DFT results

Q: What does r²SCAN+rVV10 give for PbTb5Te4 (I4/m, No. 87)?
A: The volume is 29.4 Å³ per atom.

Q: What does HSE give for MgSn$_2$O$_3$ (Pnma)?
A: The volume is 15.8 Å³ per atom.

Q: What does r²SCAN give for Tl$_{24}$Hg$_7$CdBr$_{40}$(112) (I-4m2)?
A: The surface energy is 0.12 J/m².

Task: estimate the r²SCAN result for HfTiSb(210) (Pnma).
Answer: adsorption energy of whole H2O in r2SCAN -0.88 eV

Q: What does r²SCAN give for 6H-perovskite Ba$_3$MgSb$_2$O$_9$?
A: The bulk modulus is 111 GPa.

When Mn(NO3)2 (phase not stated) is measured, the formation enthalpy is -576 kJ/mol (298 K).
Q: What does r²SCAN+rVV10 give for Mn(NO3)2 (Pa-3)?
A: The formation energy is -0.73 eV per atom.

Q: What does r²SCAN give for Ag4TeSe5 (P1)?
A: The net magnetic moment is 0.00 μB per atom.

Q: What does r²SCAN give for Ag$_2$CdSiS$_4$ (I-42m)?
A: The net magnetic moment is 0.00 μB per atom.

Q: What does band alignment in G0W0 (on r²SCAN's bands) give for calcium metaniobate(110) (Fm-3m) (remark: about 1.3 eV less on a face of like energy; a learned potential puts a cut that couldn't be used 0.21 J/m² lower; the crystal distorts in a learned potential)?
A: The ionisation energy by G0W0 is 8.07 eV and the electron affinity by G0W0 at the most stable face is 5.07 eV.

Q: What does DD-r²SCANH with spin-orbit coupling give for Sr2PbO4-type dicadmium stannate?
A: The calculated band gap is 2.86 eV.

Q: What does r²SCAN give for MgBeSi$_2$P$_4$(103) (I-4) (remark: may be polar)?
A: The surface energy is 1.05 J/m².

Task: estimate the HSE result for Ag3ScCl6 (R-3).
Answer: calculated band gap 4.28 eV

Task: estimate the r²SCAN result for La3SbN2 (P-3m1).
Answer: formation energy -1.36 eV per atom

Task: estimate the r²SCAN result for Ho$_3$Rh$_9$Sn$_3$Si$_2$ (P-62m).
Answer: density 10.68 g/cm³, energy above competing phases -49 meV/atom and states at Fermi level 0.18 per eV per atom

Q: What does r²SCAN+rVV10 give for LiTeBr$_4$(100) (P-1)?
A: The surface energy is 0.18 J/m².

Q: What does HSE give for Bi3InS6 (R3m)?
A: The calculated band gap is 1.45 eV.

Task: estimate the the study of a defect in DD-RSH-CAM (with r²SCAN+rVV10's lattice and size correction) result for a Fe interstitial (Fe$_{i}$) in Zn$_4$Te$_3$Se (P-43m).
Answer: defect's deepest level by DD-RSH-CAM, from the nearer band edge 0.86 eV

Task: estimate the the study of a defect (r²SCAN, against HSE06's band edges) result for a Cl interstitial (Cl$_{i}$) in β-bismuth orthotantalate.
Answer: defect's formation energy in mid-gap, under the growth that favours it 2.71 eV and interstitial's formation energy in mid-gap, from its element 1.51 eV

Q: What does r²SCAN+rVV10 give for C$_2$HCl$_5$ (P2$_1$/c)?
A: The density is 2.09 g/cm³, the energy above competing phases is 42 meV/atom and the cohesive energy is 3.36 eV/atom.

Task: estimate the r²SCAN result for VCoGe (Pnma).
Answer: largest atomic moment 1.52 μB, magnetisation 0.00 T, size of the spin polarisation at Fermi level 0.00 % and lead of parallel spins over the best other order -36 meV per magnetic atom

Task: estimate the BEEF-vdW, on RPBE's structures result for hexagonal iron monogermanide(0001) (P6/mmm).
Answer: adsorption energy of H by BEEF-vdW -0.54 eV, adsorption energy of N by BEEF-vdW 0.17 eV and adsorption energy of H less that of N by BEEF-vdW -0.70 eV

Task: estimate the r²SCAN+D4 result for ZnSb$_4$(NH$_3$)$_6$S$_7$ (P-1).
Answer: volume 13.9 Å³ per atom

Task: estimate the r²SCAN result for the (01-12) surface of LaGd2Ni9 (R-3m).
Answer: work function 3.65 eV

Task: estimate the r²SCAN result for PbRu$_3$O$_8$ (Immm).
Answer: shear modulus 87 GPa and Young's modulus 230 GPa

Task: estimate the r²SCAN result for the (001) surface of Pb8Zr4Ti3SiO24 (I4mm) (remark: may be polar).
Answer: surface energy 0.99 J/m²

Task: estimate the r²SCAN result for Ba$_3$TiO$_5$(101) (I4/mcm) (remark: may be polar).
Answer: surface energy 0.93 J/m²

Q: What does r²SCAN+U+rVV10 give for AuScO$_2$ (P6$_3$/mmc)?
A: The formation energy is -2.48 eV per atom.

Q: What does r²SCAN+rVV10 give for AgCd2InS4 (Cm)?
A: The density is 4.85 g/cm³, the energy above competing phases is 27 meV/atom and the cohesive energy is 3.24 eV/atom.

Q: What does r²SCAN give for Ba$_6$Mg$_7$F$_{26}$(001) (Immm)?
A: The surface energy is 0.69 J/m².

Task: estimate the r²SCAN result for HfTi$_2$N$_4$ (Cmcm).
Answer: shear modulus 169 GPa and Young's modulus 418 GPa

Q: What does r²SCAN give for barium indium oxide (Ima2)?
A: The binding energy of a hydrogen-like donor is 24.2 meV, the orbital radius of a hydrogen-like donor is 20.8 Å and the static permittivity that screens a point charge is 14.2.

Task: estimate the r²SCAN result for Mn$_3$Ga(100) (I4/mmm).
Answer: work function 4.30 eV